formula; space group; functional; NN Re–Si separation [Å]; NN Nd–Si separation [Å]
NdRe₄Si₂ (neodymium rhenium silicide); Pnnm, orthorhombic; r2SCAN; 2.43; 3.10